Calculated properties

Compound & System & Theory & C-Al distance at the transition state (a bond that the reaction forms) [Å] & Al-F distance at the transition state (a bond that the reaction forms) [Å] & Al-C distance at the transition state (a bond that the reaction breaks) [Å] & Lower bound on the transition state's imaginary frequency [cm-1] \\
\hline
defective α-AlF$_3$(01$\bar{1}$2) surface with one AlF$_3$ added as an ad-unit & ligand transfer F* + AlCl(CH3)2 → CH3* + AlFCl(CH3), which hands CH3 to the added Al atom (originally bonded to 5 F; already with 2 CH3 in place of as many F), 1.92 nm² surface cell & r²SCAN+rVV10 & 2.11 & 1.89 & 2.12 & 78 \\